First-principles data

Au4Cu5Zn [C2/m]; DFT-PBEsol; incompressibility 165 GPa
Ca<sub>2</sub>PtGe<sub>3</sub> [No. 191], substitutional Na impurity at the Ca site (NaCa) (next to 8 Ge and 4 Pt), 1 out of 8; DFT-PBEsol (remark: doubtful); energy of substitution 1.7 eV